Simulation summary

At the r²SCAN level, Cs2TiSnO4 [Pmmn] shows a main component V_zz of the EFG tensor at Cs of 11.8 ×10²¹ V/m², a η_Q(Cs) of 0.30, a magnitude of the Cs quadrupole coupling constant of 0.977 MHz, a Cs NQR frequency ν_NQR (highest line) of 0.207 MHz, a main component V_zz of the EFG tensor at Ti of -3.96 ×10²¹ V/m² and a η_Q(Ti) of 0.30.